## ZnAgZrMg (space group F-43m)
r2SCAN meta-GGA results
DOS at the Fermi level: 0.41 per eV per atom

## Mn2CoB2 (space group P4/mbm)
r2SCAN meta-GGA results
DOS at the Fermi level: 0.34 per eV per atom

## Al2Ni4Zr3 (space group C2/m)
r2SCAN meta-GGA results
DOS at the Fermi level: 0.72 per eV per atom

## TaHf3Ca3N8 (space group R-3m)
r2SCAN meta-GGA results
DOS at the Fermi level: 0.22 per eV per atom

## AlCa2Ge2 (space group P4/mbm)
r2SCAN meta-GGA results
DOS at the Fermi level: 0.41 per eV per atom

## In6IrBa2 (space group P-3m1)
r2SCAN meta-GGA results
DOS at the Fermi level: 0.50 per eV per atom

## PdRh4Ta3 (space group Pmma)
r2SCAN meta-GGA results
DOS at the Fermi level: 0.69 per eV per atom

## Ga2Mg4Y (space group Cmmm)
r2SCAN meta-GGA results
DOS at the Fermi level: 0.37 per eV per atom

## Pb5Ba3 (space group Cmcm)
r2SCAN meta-GGA results
DOS at the Fermi level: 0.52 per eV per atom

## CuIrRh4 (space group C2/m)
r2SCAN meta-GGA results
DOS at the Fermi level: 1.20 per eV per atom

## Nb4Al (space group Fmmm)
r2SCAN meta-GGA results
DOS at the Fermi level: 0.84 per eV per atom

## AgNi3Hf8 (space group P4/mmm)
r2SCAN meta-GGA results
DOS at the Fermi level: 0.66 per eV per atom

## GaIr2Sc2 (space group Immm)
r2SCAN meta-GGA results
DOS at the Fermi level: 0.44 per eV per atom

## Zn6Cu8Rh (space group R-3)
r2SCAN meta-GGA results
DOS at the Fermi level: 0.36 per eV per atom

## PtCu3 (space group Pm-3m)
r2SCAN meta-GGA results
DOS at the Fermi level: 0.39 per eV per atom

## Ta4Mo3Rh (space group Pmmm)
r2SCAN meta-GGA results
DOS at the Fermi level: 0.59 per eV per atom

## SnFe8Ti3 (space group R3m)
r2SCAN meta-GGA results
DOS at the Fermi level: 0.54 per eV per atom

## Mo3NbTi2 (space group Imma)
r2SCAN meta-GGA results
DOS at the Fermi level: 1.47 per eV per atom

## SnAlBa (space group P6_3/mmc)
r2SCAN meta-GGA results
DOS at the Fermi level: 0.55 per eV per atom

## Rh3Mo2V (space group Cmmm)
r2SCAN meta-GGA results
DOS at the Fermi level: 0.63 per eV per atom

## ZrLaTe3 (space group C2/m)
r2SCAN+rVV10 results
DOS at the Fermi level: 0.26 per eV per atom

## Ni12Mn3Mo (space group P4/mmm)
r2SCAN meta-GGA results
DOS at the Fermi level: 0.53 per eV per atom

## B2 GaRh
r2SCAN meta-GGA results
DOS at the Fermi level: 0.30 per eV per atom

## Sn2Ga3FeY3 (space group P-62m)
r2SCAN meta-GGA results
DOS at the Fermi level: 0.29 per eV per atom

## La2ZrPd9 (space group P4/mmm)
r2SCAN meta-GGA results
DOS at the Fermi level: 0.22 per eV per atom

## Mg3Ca4 (space group R-3)
r2SCAN meta-GGA results
DOS at the Fermi level: 0.92 per eV per atom

## Mg8In2Sn (space group C2/m)
r2SCAN meta-GGA results
DOS at the Fermi level: 0.38 per eV per atom

## Zr3MgN (space group C2/m)
r2SCAN meta-GGA results
DOS at the Fermi level: 0.57 per eV per atom

## Rh3Dy2Si5 (space group Ibam)
r2SCAN meta-GGA results
DOS at the Fermi level: 0.38 per eV per atom

## Zn2Au2AgBa (space group P-3m1)
r2SCAN meta-GGA results
DOS at the Fermi level: 0.29 per eV per atom

## AgAu14Ga (space group Amm2)
r2SCAN meta-GGA results
DOS at the Fermi level: 0.31 per eV per atom

## Co4ZrB4 (space group P4_2/n)
r2SCAN meta-GGA results
DOS at the Fermi level: 0.22 per eV per atom